Simulation summary

formula & case & theory & average partial charge from Bader analysis of 4 gallium atoms 5.3 Å away from the defect center [e] & average partial charge from Bader analysis of 2 gallium atoms 6.2 Å away from the defect center [e] \\
\hline
gallium arsenide & (As_{Ga}–As_{Ga}) defect complex, charge state +2 & r2SCAN & 0.67 & 0.66 \\